Simulation summary

(011̄3)-oriented Mn₆Cr₂Ti₃Zr surface (space group P3m1) | r2SCAN | surface formation energy: 2.1 J/m²
ScTi3Co3Pd9 (space group R-3m), (0001) surface | r2SCAN | surface formation energy: 1.6 J/m²
V12Ni3Ga4N4S (space group R3), (01-12) surface, no spin | r2SCAN | surface formation energy: 2.4 J/m²
Zn2(SeO3)(SeO4) (space group P1), (-111) surface | r2SCAN | surface formation energy: 0.5 J/m²
(221̄)-oriented Mg₃Te₂Se surface (space group Cc) | r2SCAN+rVV10 | surface formation energy: 0.6 J/m²
(101̄1)-oriented ZnGeN₂H₆S₃ surface (space group R3) | r2SCAN (remark: perhaps lowered by a distortion) | surface formation energy: 0.3 J/m²
(011̄3)-oriented BiSnZnCdSbTe surface (space group P3m1) | r2SCAN+rVV10 | surface formation energy: 0.5 J/m²
(101̄1)-oriented BaNaAs surface (space group P6₃/mmc) | r2SCAN (remark: perhaps lowered by a distortion) | surface formation energy: 0.5 J/m²